DFT results

Q³ α-cristobalite SiO$_{2}$(101) surface (4.9 SiOH nm⁻²), band of the Si-O stretch of OH bonded to Si (the lower in wavenumber of 2 such; one mode per cell) at the reacting site after the step O-SiH2I* + H2O → O-SiH2(OH)* + HI (earlier: SiH2I2 binds at O-H and loses I as HI), in-plane cell area of 1.6 nm² / r2SCAN+rVV10 (remark: the product may have lower forms) / mean length of the stretching bonds 1.645 Å / Cartesian force constant between the bond's two atoms (along the bond) 25.2 eV/Å² / share of the named motion in the band 75 %
Si(110) surface with all other sites capped by H, band of the Si-H stretch of SiH3 bonded to Ge (2 modes per cell) at the reacting site after the step SiH4(g) → SiH3* + H* (at two bonded surface atoms (bare Ge and bare Ge)), in-plane cell area of 1.3 nm² / PBEsol (remark: the product may have lower forms) / mean length of the stretching bonds 1.501 Å